rhombohedral O12 P3 Sn1 Ta1 (R3c, No. 161) | DFT (r2SCAN) (remark: signs depend on the cell's orientation) | second-harmonic coefficient (d33) -1.84 pm/V | second-harmonic coefficient (d22) 1.20 pm/V | second-harmonic coefficient (d31) 0.72 pm/V
triclinic Hf2 N2 O1 (P1, No. 1) | DFT (r2SCAN) | largest shear thickness coupling k2 0.2 % | largest clamped film e31f 0.29 C/m² | largest harvesting figure 0.37 GPa